Simulation summary

The reaction Si-O + HBr → Si-Br + H-O of one molecule with one Si-O bond in amorphous Si40O40N18C10H14 cell representing SiOCN with 11 at.% H (attack at Si bearing 3 O and 1 C, leaving O attached to 2 Si with a bond angle of 153°, at one 1.67 Å bond selected for a low-energy product) was studied in PBE0-D3(BJ) on r2SCAN+rVV10 geometries (remark: not checked against measurements; the glass is a bond-switching model), where its energy of the pre-reaction complex relative to the gas-phase molecule and the bare glass equals -0.62 eV.
The reaction Si-O + H2S → Si-SH + H-O of one molecule with one Si-O bond in porous OSG low-k dielectric (SiCOH) with Si:CH3 = 3:2 (represented by Si27C18O45H54) (one representative site, d(Si–O) = 1.62 Å, ∠Si–O–Si = 141°, attacked Si bound to 3 O + 1 C, leaving O to 2 Si) was studied in PBE0-D3(BJ) on r2SCAN+rVV10 geometries (remark: not checked against measurements; the glass is a bond-switching model), where its energy of the pre-reaction complex relative to the gas-phase molecule and the bare glass equals -0.32 eV.
The reaction Hf-O + H2S → Hf-SH + H-O of one molecule with one Hf-O bond in amorphous phase of HfO2 (one bond chosen for a low-lying TS, d(Hf–O) = 2.12 Å, ∠Hf–O–Hf = 103° and 141° from this bond, 7 O on the attacked Hf, 3 Hf on the leaving O) was studied in rev-vdW-DF2 on r2SCAN+rVV10 geometries (remark: not checked against measurements; a learned potential made the glass; other bonds change too; the search is unsure in glasses with a metal), where its energy of the pre-reaction complex relative to the gas-phase molecule and the bare glass equals 0.47 eV.
The reaction Si-H + HBr → Si-Br + H2 of one molecule with one Si-H bond in hydrogenated amorphous silicon carbide (SiC:H) with 42% H (modelled as Si40C44H60) (at one 1.5 Å bond picked for a low transition state, with the attacked Si bonded to 1 H and 3 C, and the leaving H to 1 Si) was studied in rev-vdW-DF2 on r2SCAN+rVV10 geometries (remark: not checked against measurements; the glass is a bond-switching model), where its energy of the pre-reaction complex relative to the gas-phase molecule and the bare glass equals -0.27 eV.
Within rev-vdW-DF2 on r2SCAN+rVV10 geometries, the reaction Mg-O + NH3 → Mg-NH2 + H-O of one molecule with one Mg-O bond in amorphous phase of MgSiO3 (one 1.88 Å Mg–O bond selected for low product energy, attacked Mg with 4 O neighbours, leaving O with 1 Si and 2 Mg neighbours at 118° and 119° to the bond) (remark: not checked against measurements; a learned potential made the glass; other bonds change too; the search is unsure in glasses with a metal) is found to have an energy of the pre-reaction complex relative to the gas-phase molecule and the bare glass of -1.13 eV.
Within r2SCAN+rVV10, the reaction Si-O + HCl → Si-Cl + H-O of one molecule with one Si-O bond in borosilicate glass (BSG) with 4 B atoms per 15 Si atoms (Si30B8O72 cell) (attack at Si 4-fold coordinated by O, leaving O linked to 1 B and 1 Si with a 137° bond angle, one 1.63 Å bond chosen for low product energy) (remark: not checked against measurements; the glass is a bond-switching model) is found to have an energy of the pre-reaction complex relative to the gas-phase molecule and the bare glass of 0.61 eV.
Within r2SCAN on r2SCAN+rVV10 geometries, the reaction Zn-O + NH3 → Zn-NH2 + H-O of one molecule with one Zn-O bond in amorphous phase of ZnSnO3 (for cleavage of one typical 2.1 Å bond between the Zn under attack (bound to 6 O) and the departing O (bound to 3 Zn and 1 Sn, at 89°, 107° and 148° to that bond)) (remark: not checked against measurements; a learned potential made the glass; other bonds change too; the search is unsure in glasses with a metal; the energy may include a settling of the glass) is found to have an energy of the pre-reaction complex relative to the gas-phase molecule and the bare glass of 1.41 eV.
Within r2SCAN on r2SCAN+rVV10 geometries, the reaction Ge-Se + HCl → Ge-Cl + H-Se of one molecule with one Ge-Se bond in amorphous phase of GeSe2 (for one representative 2.36 Å Ge–Se bond, attacked Ge coordinated by 4 Se, leaving Se by 2 Ge, Ge–Se–Ge angle 102°) (remark: not checked against measurements; a learned potential made the glass) is found to have an energy of the pre-reaction complex relative to the gas-phase molecule and the bare glass of 0.71 eV.
Within r2SCAN+rVV10, the reaction Si-O + NH3 → Si-NH2 + H-O of one molecule with one Si-O bond in amorphous Zn2SiO4 (at one 1.63 Å bond picked as typical, with the attacked Si bonded to 4 O, and the leaving O to 1 Si and 2 Zn at angles of 124° and 129° to the bond) (remark: not checked against measurements; a learned potential made the glass; other bonds change too; the search is unsure in glasses with a metal; counted from a lower form of the glass) is found to have an energy of the pre-reaction complex relative to the gas-phase molecule and the bare glass of 0.18 eV.
The reaction C=C + HBr → C(Br)-CH of one molecule with one C=C bond in hydrogenated amorphous carbon (a-C:H) with 36% H (modelled as C96H54) (at one 1.35 Å bond picked for a low transition state, with the attacked C bonded to 1 H and 2 C, and the double bond's other C to 1 H and 2 C at angles of 118° and 125° to the bond) was studied in r2SCAN+rVV10 (remark: not checked against measurements; the glass is a bond-switching model; the molecule is no longer intact at the start), where its energy of the pre-reaction complex relative to the gas-phase molecule and the bare glass equals -0.78 eV.
Within PBE0-D3(BJ) on r2SCAN+rVV10 geometries, the reaction Ti-O + CH3OH → Ti-OCH3 + H-O of one molecule with one Ti-O bond in amorphous phase of TiO2 (one bond chosen as representative, 1.96 Å long, coordination 6 O at the attacked Ti and 3 Ti at the leaving O, angles to the bond at that O 99° and 102°) (remark: not checked against measurements; a learned potential made the glass; other bonds change too; the search is unsure in glasses with a metal) is found to have an energy of the pre-reaction complex relative to the gas-phase molecule and the bare glass of 0.26 eV.
The reaction P=O + HCl → P(Cl)-OH of one molecule with one P=O bond in phosphosilicate glass (P/Si molar ratio 0.125, simulated as Si32P4O74) (one reaction site chosen for a low transition state: 1.45 Å double bond, attacked P 4-fold coordinated by O, doubly bonded O coordinated to 1 P) was studied in rev-vdW-DF2 on r2SCAN+rVV10 geometries (remark: not checked against measurements; the glass is a bond-switching model), where its energy of the pre-reaction complex relative to the gas-phase molecule and the bare glass equals -0.25 eV.